Computed values

According to SG4, the (010) facet of Ti-W-Ag-Al compound TiW2AgAl5 [Fmm2, no. 42] (20.2 Å thick layer) has a vacuum work function of 4.40 eV.
According to DFT (r2SCAN), the (100) surface of CrIr [Cmmm] (8.6 Å film) (remark: doubtful) has a vacuum work function of 4.25 eV.
At the hybrid DFT (HSE06) level, the (101) facet of V-Cr-Ru compound V3Cr2Ru [P4/mmm, no. 123] (8.3 Å thick layer) shows a vacuum work function of 3.84 eV.
According to hybrid DFT (HSE06), the (11-20) facet of niobium vanadium carbide NbV2C2 [R-3m, no. 166] (6.0 Å thick layer) has a vacuum work function of 3.53 eV.
According to vdW-DF2, the (110) surface of Ti2CrZn [P4/mmm] (6.5 Å film) has a vacuum work function of 3.81 eV.
According to DFT (PBEsol), the (10-10) surface of Mo3Co3Al2 [R32] (8.0 Å film) has a vacuum work function of 4.58 eV.
According to DFT (PBEsol), ordered CoIn0.2Al0.8(110) [P4/mmm, no. 123] (8.0 Å thick layer) has a vacuum work function of 4.84 eV.
At the DFT (LDA) level, the (11-20) facet of platinum palladium telluride PtPd2Te6 [R-3, no. 148] (10.5 Å thick layer) shows a vacuum work function of 5.21 eV.
According to DFT (PBEsol), the (110) facet of Co-Ni-Zn compound CoNiZn2 [Fm-3m, no. 225] (8.0 Å thick layer) has a vacuum work function of 4.68 eV.
According to r²SCAN+D3(BJ), the (001) surface of Pd6CuAl2 [Fmmm] (12.1 Å film) has a vacuum work function of 4.75 eV.
According to DFT (PBEsol), the (110) surface of Y5Te [P4/mmm] (13.4 Å film) has a vacuum work function of 3.02 eV.
At the rVV10 level, a 2D form of Hf4SnSe9Te [Cm, no. 8] (1L) shows a vacuum work function of 5.51 eV.
At the DFT (LDA) level, a (010) film of ScAsTe (about 8 Å thick (on the ordered crystal's own axes), with P for the outermost As) shows a vacuum work function of 4.58 eV.
At the DFT (PBEsol) level, the (11-20) facet of Pt-Ni compound Pt3Ni4 [R3m, no. 160] (5.3 Å thick layer) shows a vacuum work function of 5.05 eV.
At the r²SCAN+SOC level, a 2D form of tantalum selenide Ta2Se shows a vacuum work function of 3.66 eV.
According to DFT (PBEsol), the (11-20) facet of La-Pt-Al compound La2PtAl [R3m, no. 160] (6.8 Å thick layer) has a vacuum work function of 3.36 eV.
According to DFT (r2SCAN), ordered Hf0.8Ti0.2Zn(110) [P4/mmm, no. 123] (6.8 Å thick layer) has a vacuum work function of 4.32 eV.
According to HISS+SOC, the (11-20) surface of Y3Sb2Se [P-3m1] (6.4 Å film) has a vacuum work function of 3.49 eV.
According to DFT (r2SCAN), the (110) facet of La-Ir-Au compound La3IrAu [Cmcm, no. 63] (11.9 Å thick layer) has a vacuum work function of 2.79 eV.
At the DFT (PBEsol) level, the (100) facet of lanthanum iridium tin antimonide LaIr2SnSb [P4/nmm, no. 129] (8.8 Å thick layer) shows a vacuum work function of 4.06 eV.
At the DFT (r2SCAN) level, the (10-10) surface of FeNiGe [P63/mmc] (10.4 Å film) (remark: not the ground state) shows a vacuum work function of 4.95 eV.
At the DFT (LDA) level, a slab model of the (110) surface of Nb-Ru-Rh-Al compound NbRuRhAl (approximately 8 Å thick, with Ga on the outermost Al sites) shows a vacuum work function of 4.62 eV.
At the DFT (LDA) level, Cu2GeS2Se(010) [Imm2, no. 44] (11.2 Å thick layer) shows a vacuum work function of 4.72 eV.
At the hybrid DFT (HSE06) level, the (001) facet of scandium nickel phosphide ScNi8P2 [C2/m, no. 12] (20.2 Å thick layer) shows a vacuum work function of 4.53 eV.